First-principles data

Q: What does DFT (r2SCAN) give for Ta diffusion along the fcc Rh Σ3[11̄0](112) STGB (remark: this method missed its lab check)?
A: The segregation energy from the energetically most favorable site in bulk rhodium (negative if exothermic) is -0.10 eV.

Q: What does RPBE give for Mg diffusion along the Rh(111)/Si-terminated 3C-SiC(111) coincidence interface (matched at 4:3 surface cells, rotated by 30°, SiC strained by 0.7% and 0.7%) (remark: the same calculation in r2SCAN missed its lab check; an idealized interface)?
A: The segregation energy from the energetically most favorable site in bulk rhodium (negative if exothermic) is -0.28 eV.